Simulation summary

Crystal, Space group, Method, Result
Ni6SiSe2, "I4mm, tetragonal", r2SCAN, EFG V_zz (Si) -1.01 ×10²¹ V/m²; η_Q(Si) 0.01
PuPaO4, "I41/amd, tetragonal", r2SCAN, m_e* in the ab plane 2.5 mₑ; electron effective mass along the c axis 5.9 mₑ
AgGaO5Se, "C2/c, monoclinic", r2SCAN, B/G ratio 2.89; longitudinal sound velocity 4.85 km s⁻¹; transverse elastic wave velocity v_t 2.36 km s⁻¹; mean sound speed 2.65 km s⁻¹; T_D 341 K; minimum lattice thermal conductivity 1.0 W/(m·K)
NaW2O9As, "P212121, orthorhombic", r2SCAN, average Bader charge of Na 0.91 e; average Bader charge of W 3.15 e; average Bader charge of As 2.88 e; average Bader charge of O -1.12 e